## trigonal La2Ag2SiAl (space group P3m1)
HSE06 results
density of states N(E) averaged over approximately EF ± 0.2 eV: 0.444 states/eV per atom